crystal & space group & case & method & remark & result \\
\hline
Ca2SeS & P4/mmm & - & r2SCAN meta-GGA & - & rms thermal displacement of Ca atoms parallel to c at 298 K 0.095 Å; u_rms of Ca perpendicular to c at 298 K 0.094 Å; rms thermal displacement of Se atoms parallel to c at 298 K 0.085 Å; u_rms of Se perpendicular to c at 298 K 0.085 Å; rms thermal displacement of S atoms parallel to c at 298 K 0.091 Å; u_rms of S perpendicular to c at 298 K 0.092 Å \\
Ag1 In3 Se5 & P1 & conduction-band electrons & r2SCAN+SOC & - & thermopower at 600 K for a doping level of 1e+18 cm⁻³ -321 μV/K; thermopower at 600 K for a doping level of 1e+19 cm⁻³ -146 μV/K; thermopower at 600 K for a doping level of 1e+20 cm⁻³ -48 μV/K \\
crednerite CuMnO2 & - & at 300 K & r2SCAN+U & - & κ-weighted median phonon group velocity for transport along the least conductive direction 2.0 km s⁻¹; median lifetime of heat-carrying phonons along the direction of lowest thermal conductivity 26 ps \\
Se2 W1 & P63mc & - & r2SCAN+rVV10 and r2SCAN & - & maximum squared thickness-shear coupling factor 0.0 %; largest effective e31 of a substrate-clamped film 0.01 C/m²; maximum energy harvesting figure of merit 0 GPa \\
Cu2 Hg1 S2 Se2 Si1 & C2 & free holes & r2SCAN+SOC & The undoped crystal's own electrons and holes change the coefficient by 10 μV/K or more up to 10¹⁸ per cm³ at 600 K and up to 10¹⁹ at 900 K, and the second set's often at heavier doping and lower temperature too. Those values, of which some even have their sign reversed, hang on the gap, and on giving electrons and holes the same relaxation time. r2SCAN usually makes a gap too narrow. HSE06 gives these bands a gap of 1.19 eV & thermopower at room temperature for a doping level of 1e+18 cm⁻³ 530 μV/K; thermopower at room temperature for a doping level of 1e+19 cm⁻³ 338 μV/K; thermopower at room temperature for a doping level of 1e+20 cm⁻³ 181 μV/K; thermopower at room temperature for a doping level of 1e+21 cm⁻³ 93 μV/K \\
B3 Ca4 Lu1 O10 & Cm & at 300 K & r2SCAN meta-GGA & - & phonon frequency below which 50% of the heat is carried 67 cm-1; phonon frequency below which 90% of the heat is carried 265 cm-1 \\
Al1 Cd1 Sb1 Te1 & R3m & - & r2SCAN+rVV10 and r2SCAN & - & centre wavenumber of the strongest Raman band 305 cm-1; percent area of the most intense Raman band 48; scattering efficiency of the strongest Raman-active phonon 770 ×10⁻⁹ per cm per sr; total Raman scattering efficiency 1600 ×10⁻⁹ per cm per sr; average high-frequency dielectric constant ε∞ 8.96 \\
Ga1 In3 Sb4 & I-42m & - & r2SCAN+rVV10 & - & mean phonon frequency ⟨ω⟩ for In atoms 115 cm-1; mean phonon frequency ⟨ω⟩ for Ga atoms 157 cm-1; mean phonon frequency ⟨ω⟩ for Sb atoms 124 cm-1 \\
O5 P2 & Fdd2 & - & r2SCAN meta-GGA & signs depend on the cell's orientation & d15 coefficient -6.1 pC/N; d24 coefficient -36.4 pC/N; d31 coefficient 2.6 pC/N; d32 coefficient -1.1 pC/N; d33 coefficient -11.1 pC/N \\
Mg14 Mn1 O16 Zn1 & Pmmm & - & r2SCAN+U & - & phonon cut-off frequency ν_max 693 cm-1; maximum ωLO(Γ) 686 cm-1; phonon band center 382 cm-1; θD (from mean phonon frequency) 732 K; largest phonon band gap 0 cm-1; ZPE 71.0 meV per atom \\
Hf7 O16 Ti1 & P1 & - & r2SCAN meta-GGA & - & rms vibrational amplitude of Hf in the a direction at 298 K 0.055 Å; rms displacement of Hf along the b axis at 298 K 0.055 Å; rms thermal displacement of Hf atoms parallel to c at 298 K 0.055 Å; rms vibrational amplitude of Ti in the a direction at 298 K 0.059 Å; rms displacement of Ti along the b axis at 298 K 0.077 Å; rms thermal displacement of Ti atoms parallel to c at 298 K 0.057 Å \\
O9 Rb2 Si3 Ti1 & P63/m & - & r2SCAN meta-GGA & - & rms thermal displacement of O atoms parallel to c at 298 K 0.104 Å; u_rms of O perpendicular to c at 298 K 0.094 Å \\